compound & symmetry & functional & volume [Å³/atom] \\
\hline
ordered UNI$_{0.75}$Cl$_{0.25}$ & I4mm & SevenNet-l3i5 (machine-learned potential) & 25.3 \\
TlRbCsCl$_{5}$ & Imm2 & HSE06 hybrid DFT & 37.4 \\
TaZrHfTiSe$_{8}$ & Cm & r²SCAN+D3(BJ) & 23.6 \\
Ca2Sn2SeS3 & I4/mmm & WC & 23.9 \\
Pt3TiTeSe7 & Cm & rVV10 & 23.2 \\
Zr$_{3}$PAs & Cmcm & PET-OMat-S (machine-learned potential) & 20.3 \\
V6GaNi & Pm-3 & r2SCAN meta-GGA & 13.0 \\
Sc$_{2}$LuMg$_{3}$N$_{3}$O$_{3}$ & C2/m & r2SCAN meta-GGA & 11.0 \\
In3SnBi & P21/m & SevenNet-l3i5 (machine-learned potential) & 29.3 \\
LaCd$_{2}$Mg$_{2}$Sr$_{3}$ & I4mm & PET-MAD-S 1.6 (machine-learned potential) & 33.4 \\
Rb$_{3}$As$_{2}$ & C2/c & DFT (PBEsol) & 35.6 \\
Cu$_{2}$SiS$_{2}$Se & Imm2 & r2SCAN meta-GGA & 18.5 \\